r2SCAN run on Al(SO4)F in C2/c finished: specific heat cv at 298 K = 0.762 J/(g K)
r²SCAN+U run on K2FeP2O7 in P-421m finished: specific heat cv at 298 K = 0.680 J/(g K)
r²SCAN+U run on NaFeO2 in Pna21 finished: specific heat cv at 298 K = 0.714 J/(g K)
r2SCAN run on LiBa2B5O10 in P21/m finished: specific heat cv at 298 K = 0.523 J/(g K)
r2SCAN run on Cu2MgSiSe2S2 in Fmm2 finished: specific heat cv at 298 K = 0.446 J/(g K)
r²SCAN+U run on Sr6YFe(BO3)6 in R-3 finished: specific heat cv at 298 K = 0.531 J/(g K)
r2SCAN run on Mg5Si2O8F2 in #14 finished: specific heat cv at 298 K = 0.855 J/(g K)
r2SCAN run on GaAl(PO4)2 in C2 finished: specific heat cv at 298 K = 0.647 J/(g K)
r2SCAN run on Ga2P3O9F3 in P63/m finished: specific heat cv at 298 K = 0.638 J/(g K)
r²SCAN+U run on AgCrF6 in P-1 finished: specific heat cv at 298 K = 0.599 J/(g K)
r2SCAN run on rhombohedral yttrium oxyfluoride in #166 finished: specific heat cv at 298 K = 0.498 J/(g K)
r²SCAN+U run on UVO5 in #57 finished: specific heat cv at 298 K = 0.365 J/(g K)
r2SCAN run on cubic perovskite lithium barium fluoride finished: specific heat cv at 298 K = 0.542 J/(g K)
r2SCAN run on LaB2O4Cl in #2 finished: specific heat cv at 298 K = 0.492 J/(g K)
r2SCAN run on Na2ZrSe3 in #12 finished: specific heat cv at 298 K = 0.383 J/(g K)
r²SCAN+rVV10 run on tantalum pentoxide in #12 finished: specific heat cv at 298 K = 0.300 J/(g K)
r²SCAN+rVV10 run on MnInAlSe4 in #82 finished: specific heat cv at 298 K = 0.317 J/(g K)
r²SCAN+U run on Fr2LiCeBr6 in #225 finished: specific heat cv at 298 K = 0.228 J/(g K)
r²SCAN+U run on BaYCuCoO5 in #99 finished: specific heat cv at 298 K = 0.433 J/(g K)
r²SCAN+rVV10 run on Mg2TeS in R3m finished: specific heat cv at 298 K = 0.437 J/(g K)
r2SCAN run on weberite-type Ho3TaO7 finished: specific heat cv at 298 K = 0.275 J/(g K)
r2SCAN run on PrBi2O4Br in #123 finished: specific heat cv at 298 K = 0.246 J/(g K)
r2SCAN run on CaSc2S4 in #62 finished: specific heat cv at 298 K = 0.613 J/(g K)
r2SCAN run on GaAl3N4 in #8 finished: specific heat cv at 298 K = 0.601 J/(g K)
r²SCAN+rVV10 run on SnGeSe2 in #31 finished: specific heat cv at 298 K = 0.276 J/(g K)
r2SCAN run on NbPtGa in #216 finished: specific heat cv at 298 K = 0.196 J/(g K)
r2SCAN run on Gadox (gadolinium oxysulfide) finished: specific heat cv at 298 K = 0.283 J/(g K)
r²SCAN+rVV10 run on Ba2ZnS3 in #62 finished: specific heat cv at 298 K = 0.324 J/(g K)
r²SCAN+rVV10 run on CoTaTe2 in P3m1 finished: specific heat cv at 298 K = 0.190 J/(g K)
r2SCAN run on Ba2Pd(PO4)2 in #12 finished: specific heat cv at 298 K = 0.397 J/(g K)
r2SCAN run on langasite-type STGS finished: specific heat cv at 298 K = 0.447 J/(g K)
r2SCAN run on CdZnS2 in #33 finished: specific heat cv at 298 K = 0.378 J/(g K)